Simulation summary

Compound; Space group; System; Method; Remark; Result
MnZnSnSe4; Imma, No. 74; -; DFT-LDA; -; "density of electronic states g(E) within roughly 0.4 eV on either side of the Fermi level 0.329 states/eV per atom; spin polarization around the Fermi energy 35.78 %; largest local magnetic moment (spin contribution) 4.423 μ_B"
Y8P3Se4S; R-3m, No. 166; neutral interstitial P (P_i), 32-atom cell; vdW-DF-C09; -; density of electronic states g(E) within roughly 0.4 eV on either side of the Fermi level 0.269 states/eV per atom
LaScC; Pmmn, No. 59; -; N12; -; density of electronic states g(E) within roughly 0.4 eV on either side of the Fermi level 1.026 states/eV per atom
Sr2Cu4GaSn3; P-4m2, No. 115; neutral Ga antisite on the Sn site (Ga_Sn) (4-fold site), 30-atom cell; optB88-vdW; -; density of electronic states g(E) within roughly 0.4 eV on either side of the Fermi level 0.436 states/eV per atom
Mg3Sc4Se8; C2/m, No. 12; Mg-site Mn (Mn_Mg) (site 1 of 2), 1 in 6; HSE06 hybrid DFT; -; "density of electronic states g(E) within roughly 0.4 eV on either side of the Fermi level 0.245 states/eV per atom; spin polarization around the Fermi energy -0.81 %; M_tot per cell 4.814 μ_B; largest local magnetic moment (spin contribution) 4.510 μ_B"
CaScS2; R-3m, No. 166; Ca-site Cd (Cd_Ca), 1 in 7; MGGAC; -; density of electronic states g(E) within roughly 0.4 eV on either side of the Fermi level 0.439 states/eV per atom
CuO (copper monoxide); I4/m, No. 87; -; HSE06 hybrid DFT; -; density of electronic states g(E) within roughly 0.4 eV on either side of the Fermi level 0.405 states/eV per atom
PtV2Te6; -; sheet; HSE06 hybrid DFT; -; "density of electronic states g(E) within roughly 0.4 eV on either side of the Fermi level 0.264 states/eV per atom; spin polarization around the Fermi energy 2.61 %; largest local magnetic moment (spin contribution) 2.000 μ_B"
HfFe2Al; P4/mmm, No. 123; Hf-site Zr (Zr_Hf), 12.5% Zr; BEEF-vdW; -; "density of electronic states g(E) within roughly 0.4 eV on either side of the Fermi level 1.040 states/eV per atom; spin polarization around the Fermi energy -44.62 %; M_tot per cell 5.99 μ_B; largest local magnetic moment (spin contribution) 0.497 μ_B"
Hf7TiC8; P4/mmm, No. 123; neutral Hf-site vacancy (V_Hf) (site 4 of 4), 32-atom cell; AM05; -; density of electronic states g(E) within roughly 0.4 eV on either side of the Fermi level 0.244 states/eV per atom
ZrNb2WN4; P3m1, No. 156; -; vdW-DF3-opt1; -; density of electronic states g(E) within roughly 0.4 eV on either side of the Fermi level 0.320 states/eV per atom
CoNiAs; P-62m; neutral Co vacancy, 27-atom cell; HISS; -; density of electronic states g(E) within roughly 0.4 eV on either side of the Fermi level 0.251 states/eV per atom
Fe5Pt2PdNi2; P4mm, No. 99; Fe-site Mo (Mo_Fe) (next to 4 Fe and 8 Ni), 10% Mo; DFT (PBEsol); -; "density of electronic states g(E) within roughly 0.4 eV on either side of the Fermi level 0.889 states/eV per atom; spin polarization around the Fermi energy -34.79 %; M_tot per cell 27.05 μ_B; largest local magnetic moment (spin contribution) 2.841 μ_B"
Ca2Pt4Al3Si; P-4m2, No. 115; neutral Al antisite on the Pt site (Al_Pt) (site 1 of 3), 30-atom cell; DFT (PBEsol); -; density of electronic states g(E) within roughly 0.4 eV on either side of the Fermi level 0.468 states/eV per atom
SnO (tin(II) oxide); -; O-site N (N_O) in a sheet, 5.56% N; DFT (PBEsol); -; density of electronic states g(E) within roughly 0.4 eV on either side of the Fermi level 0.159 states/eV per atom
Nb10LiGa7; P1, No. 1; middle pair; SOGGA; -; density of electronic states g(E) within roughly 0.4 eV on either side of the Fermi level 0.590 states/eV per atom
TaPdCu4; F-43m, No. 216; Pd-site Pt (Pt_Pd), 1 in 4; r2SCAN meta-GGA; -; density of electronic states g(E) within roughly 0.4 eV on either side of the Fermi level 0.439 states/eV per atom
UPS; P4/nmm, No. 129; S-site Br (Br_S), 25% Br; r2SCAN meta-GGA; doubtful: the cell isn't fully relaxed; "density of electronic states g(E) within roughly 0.4 eV on either side of the Fermi level 0.731 states/eV per atom; spin polarization around the Fermi energy 78.03 %; M_tot per cell 10.74 μ_B; largest local magnetic moment (spin contribution) 2.609 μ_B"
Ba3ScNb2O9; P-3m1; Cs substituting for Ba (site 2 of 2), 1 in 6; r2SCAN meta-GGA; -; density of electronic states g(E) within roughly 0.4 eV on either side of the Fermi level 0.169 states/eV per atom
La2Au6Al; P-3m1, No. 164; neutral H interstitial defect (H_i), 27-atom cell; HSE06 hybrid DFT; -; density of electronic states g(E) within roughly 0.4 eV on either side of the Fermi level 0.370 states/eV per atom
Co2PtNi2Al3; Cmmm, No. 65; neutral Ni antisite on the Pt site (Ni_Pt), 32-atom cell; r2SCAN meta-GGA; -; density of electronic states g(E) within roughly 0.4 eV on either side of the Fermi level 0.833 states/eV per atom
Ti5Ge3N; P63/mcm; S substituting for N, 1 in 4; HSE12s; doubtful: the average over energy may be far from the value at the Fermi level itself, and can even change the other way; density of electronic states g(E) within roughly 0.4 eV on either side of the Fermi level 0.415 states/eV per atom
Rh2Pd7; P-31m, No. 162; neutral Pd antisite on the Rh site (Pd_Rh), 27-atom cell; HISS; -; density of electronic states g(E) within roughly 0.4 eV on either side of the Fermi level 1.096 states/eV per atom
Mg4Pd2Sn5; P2/m, No. 10; Sn-site Sb (Sb_Sn) (site 2 of 3), 1 in 15; MS2; doubtful; density of electronic states g(E) within roughly 0.4 eV on either side of the Fermi level 0.403 states/eV per atom